Computed values

| Compound | Space group | Method | Average net Bader charge per Hf atom [e] | Average net Bader charge per Ti atom [e] | Average net Bader charge per In atom [e] |
|---|---|---|---|---|---|
| Hf4TiIn | C2/m | r2SCAN meta-GGA | 0.15 | 0.54 | -1.16 |